First-principles data

We ran GGA-PBE on a (100)-oriented surface of Fe2CoNi3 (C2, no. 5) (4.1 Å thick film) and found that its average nearest-neighbor distance is 2.400 Å, its slab thickness between the outermost nuclei is 2.060 Å and its minimum atomic pair distance r_min is 2.373 Å.

We ran r²SCAN on the (010) surface of alpha-V2O5 (Pmmn) (17.4 Å film) and found that its average nearest-neighbor distance is 1.698 Å, its slab thickness between the outermost nuclei is 15.97 Å and its minimum atomic pair distance r_min is 1.590 Å.

We ran LDA on a (100)-oriented surface of Co3Ni2Si10 (C2/m, no. 12) (10.8 Å thick film) and found that its average nearest-neighbor distance is 2.258 Å, its slab thickness between the outermost nuclei is 9.600 Å and its minimum atomic pair distance r_min is 2.211 Å.

When a (11-20)-oriented surface of lithium aluminum disulfide (R3m, no. 160) (7.5 Å thick film) is calculated with GGA-PBEsol, the average nearest-neighbor distance is 2.223 Å, the slab thickness between the outermost nuclei is 6.572 Å and the minimum atomic pair distance r_min is 2.109 Å.

When a (100)-oriented surface of calcium diazenide (I4/mmm, no. 139) (7.1 Å thick film) is calculated with r²SCAN, the average nearest-neighbor distance is 1.623 Å, the slab thickness between the outermost nuclei is 5.557 Å and the minimum atomic pair distance r_min is 1.196 Å.

When a (11-20)-oriented surface of AgAl (R-3m, no. 166) (8.7 Å thick film) is calculated with GGA-PBEsol, the average nearest-neighbor distance is 2.718 Å, the slab thickness between the outermost nuclei is 7.215 Å and the minimum atomic pair distance r_min is 2.685 Å.

When the (11-20) surface of BeZrB (P-6m2) (8.5 Å film) is calculated with r²SCAN, the average nearest-neighbor distance is 2.095 Å, the slab thickness between the outermost nuclei is 6.763 Å and the minimum atomic pair distance r_min is 1.847 Å.

We ran GGA-PBEsol on a (10-10)-oriented surface of NiAs-type nickel antimonide (6.8 Å thick film) and found that its average nearest-neighbor distance is 2.505 Å, its slab thickness between the outermost nuclei is 5.454 Å and its minimum atomic pair distance r_min is 2.464 Å.

When a film with its surfaces parallel to the (110) planes of LaCu2In (approx. thickness 7 Å, Sc instead of the outermost In) is calculated with GGA-PBEsol, the average nearest-neighbor distance is 2.817 Å, the thickness between the outermost atoms is 4.998 Å and the minimum distance d_min from a substitution site to any atom in the rest of the slab is 2.854 Å.

We ran GGA-PBE on a two-dimensional structure of Al2Cl5F and found that its average nearest-neighbor distance is 2.164 Å, its thickness between the outermost atoms is 2.841 Å, its unit cell dimension a is 6.020 Å, its cell length b is 9.843 Å, its average distance from Cl to its 2 nearest neighbors is 2.340 Å and its average distance from F to its 2 nearest neighbors is 1.876 Å.

When a film with its surfaces parallel to the (001) planes of niobium metal (approx. thickness 12 Å, Ti instead of the outermost Nb) is calculated with GGA-PBE, the average nearest-neighbor distance is 2.809 Å, the thickness between the outermost atoms is 9.565 Å and the minimum distance d_min from a substitution site to any atom in the rest of the slab is 2.771 Å.

When a (0001)-oriented surface of ilmenite-type zinc metastannate (18.7 Å thick film) is calculated with GGA-PBEsol, the average nearest-neighbor distance is 2.002 Å, the slab thickness between the outermost nuclei is 16.59 Å and the minimum atomic pair distance r_min is 1.884 Å.

When a (001)-oriented surface of Ti2VN3 (I4/mmm, no. 139) (6.3 Å thick film) is calculated with r²SCAN, the average nearest-neighbor distance is 2.029 Å, the slab thickness between the outermost nuclei is 4.337 Å and the minimum atomic pair distance r_min is 1.955 Å.

We ran GGA-PBEsol on a (110)-oriented surface of B1 silver(I) chloride (21.2 Å thick film) and found that its average nearest-neighbor distance is 2.682 Å, its slab thickness between the outermost nuclei is 19.36 Å and its minimum atomic pair distance r_min is 2.610 Å.

When a (11-20)-oriented surface of MgSnCS (R3m, no. 160) (5.7 Å thick film) is calculated with GGA-PBEsol, the average nearest-neighbor distance is 2.077 Å, the slab thickness between the outermost nuclei is 4.180 Å and the minimum atomic pair distance r_min is 1.357 Å.

We ran GGA-PBEsol on a (11-20)-oriented surface of BaHfO2 (R3m, no. 160) (5.5 Å thick film) and found that its average nearest-neighbor distance is 2.066 Å, its slab thickness between the outermost nuclei is 5.153 Å and its minimum atomic pair distance r_min is 1.889 Å.

When a (010)-oriented surface of TaNbAsP (Imm2, no. 44) (3.4 Å thick film) is calculated with GGA-PBE, the average nearest-neighbor distance is 2.460 Å, the slab thickness between the outermost nuclei is 4.886 Å and the minimum atomic pair distance r_min is 2.425 Å.

When a (0001)-oriented surface of α-quartz germania (P3_221, no. 154) (9.6 Å thick film) is calculated with GGA-PBE, the average nearest-neighbor distance is 1.770 Å, the slab thickness between the outermost nuclei is 7.191 Å and the minimum atomic pair distance r_min is 1.763 Å.

We ran r²SCAN on a (110)-oriented surface of calcium hexaboride (Pm-3m, no. 221) (14.7 Å thick film) and found that its average nearest-neighbor distance is 1.857 Å, its slab thickness between the outermost nuclei is 13.42 Å and its minimum atomic pair distance r_min is 1.636 Å.

When a (010)-oriented surface of ordered NbAs0.5P0.5 (Imm2, no. 44) (3.4 Å thick film) is calculated with GGA-PBEsol, the average nearest-neighbor distance is 2.430 Å, the slab thickness between the outermost nuclei is 4.782 Å and the minimum atomic pair distance r_min is 2.393 Å.

We ran GGA-PBE on a (001)-oriented surface of Co2Cu (P2/m, no. 10) (12.3 Å thick film) and found that its average nearest-neighbor distance is 2.437 Å, its slab thickness between the outermost nuclei is 10.37 Å and its minimum atomic pair distance r_min is 2.377 Å.

When a two-dimensional structure of AlB2N3 is calculated with GGA-PBEsol, the average nearest-neighbor distance is 1.517 Å, the thickness between the outermost atoms is 0.000 Å, the unit cell dimension a is 4.688 Å, the average distance from B to its 3 nearest neighbors is 1.461 Å and the average distance from Al to its 3 nearest neighbors is 1.793 Å.

When a (010)-oriented surface of Hf3C2N (Immm, no. 71) (4.6 Å thick film) is calculated with GGA-PBEsol, the average nearest-neighbor distance is 2.199 Å, the slab thickness between the outermost nuclei is 2.323 Å and the minimum atomic pair distance r_min is 2.181 Å.

We ran r²SCAN on a (010)-oriented surface of marcasite-type iron diphosphide (8.5 Å thick film) (remark: doubtful) and found that its average nearest-neighbor distance is 2.192 Å, its slab thickness between the outermost nuclei is 7.218 Å and its minimum atomic pair distance r_min is 2.135 Å.

We ran LDA on a (11-20)-oriented surface of AlB2-type magnesium diboride (P6/mmm, no. 191) (6.1 Å thick film) and found that its average nearest-neighbor distance is 1.880 Å, its slab thickness between the outermost nuclei is 4.755 Å and its minimum atomic pair distance r_min is 1.570 Å.

When a (10-10)-oriented surface of epsilon-titanium monoxide (7.1 Å thick film) is calculated with LDA, the average nearest-neighbor distance is 1.990 Å, the slab thickness between the outermost nuclei is 5.262 Å and the minimum atomic pair distance r_min is 1.961 Å.

When a (11-20)-oriented surface of SrLi4CTe (R3m, no. 160) (4.3 Å thick film) is calculated with GGA-PBE, the average nearest-neighbor distance is 2.325 Å, the slab thickness between the outermost nuclei is 3.745 Å and the minimum atomic pair distance r_min is 2.065 Å.

We ran GGA-PBE on the (100) surface of TaWGe2Si2 (C2/m) (16.4 Å film) and found that its average nearest-neighbor distance is 2.658 Å, its slab thickness between the outermost nuclei is 15.11 Å and its minimum atomic pair distance r_min is 2.555 Å.

We ran GGA-PBE on a (001)-oriented surface of RhCu2 (I4/mmm, no. 139) (10.9 Å thick film) and found that its average nearest-neighbor distance is 2.584 Å, its slab thickness between the outermost nuclei is 9.032 Å and its minimum atomic pair distance r_min is 2.547 Å.

When a (10-10)-oriented surface of wurtzite indium(III) phosphide (14.6 Å thick film) is calculated with GGA-PBE, the average nearest-neighbor distance is 2.550 Å, the slab thickness between the outermost nuclei is 12.69 Å and the minimum atomic pair distance r_min is 2.476 Å.

We ran GGA-PBE on a (11-20)-oriented surface of NbMo2CN2 (P3m1, no. 156) (5.8 Å thick film) and found that its average nearest-neighbor distance is 2.074 Å, its slab thickness between the outermost nuclei is 4.329 Å and its minimum atomic pair distance r_min is 2.006 Å.

We ran GGA-PBEsol on a (001)-oriented surface of η-AuSn4 (Ccce, no. 68) (9.8 Å thick film) and found that its average nearest-neighbor distance is 2.775 Å, its slab thickness between the outermost nuclei is 8.723 Å and its minimum atomic pair distance r_min is 2.726 Å.